First-principles data

crystal & symmetry & system & method & remark & result \\
\hline
added Cr atom in a-InGaZnO4 & - & charge state q = +3, arithmetic mean over cells & DFT (r2SCAN) & a learned potential made the glass & Bader charge of Cr (at the start of migration) 1.85 e; net spin moment (at the start of migration) 3 μB; distance from Cr to its nearest atom (at the start of migration) 1.90 Å; strain energy of the glass (at the start of migration) 5.61 eV \\
cubic zirconium nitride ZrN & Fm-3m & chromium on the zirconium site & DFT (r2SCAN) & - & Bader charge of Cr 1.50 e; magnetic moment of Cr 2.53 μB; shortest Cr-N distance 2.20 Å \\